Computed values

compound, space group, system, method, remark, electron effective mass [m₀], experimental value
BiTlSe2, R-3m, at a pressure of 1.5 GPa, DFT-r2SCAN, -, 0.12, -
ilmenite-type TiMnO3, -, -, DFT-PBEsol, -, 2.26, -
Mg2Cd2Zn3Te7, R3m, -, DFT-PBE, -, 0.09, -
ZnSiN2, R3m, -, DFT (LDA), -, 0.24, -
ordered Hf0.5Ti0.5S2, Pc, -, PW91, -, 0.87, -
Mn2Ca3O7, Cmcm, "under biaxial strain of -3.6% in the (001) plane, other dimensions fixed", DFT (LDA), doubtful: the gap is so narrow that the bands may be inverted, 0.58, -
Bi2Te2Se, -, "ultrathin sheet, under an in-plane biaxial strain of +1%", DFT (LDA), -, 0.09, -
ordered LiTa0.5Nb0.5O3, C2, "uniaxial strain ∥ [010]: +3.6%, transverse dimensions constant", DFT-PBEsol, doubtful, 2.77, -
ordered BaHf0.25Zr0.25Ti0.5O3, Amm2, "under biaxial strain of +2% in the (100) plane, other dimensions fixed", DFT-r2SCAN, -, 0.88, -
In2O3, P-3m1, -, DFT-PBEsol, -, 0.12, In2O3 (Ia-3): electron mass = 0.3 m_e (density-of-states)
SnYSbS4, -, "ultrathin sheet, same cell size and shape as ScSnSbS4", DFT-PBEsol, "doubtful: differences from other cells or methods may come from unequal k-meshes, smearings or other settings", 0.66, -
ordered ZnSn0.5Si0.5O3, R3, -2.4% (0001) biaxial strain, DFT-r2SCAN, -, 0.30, -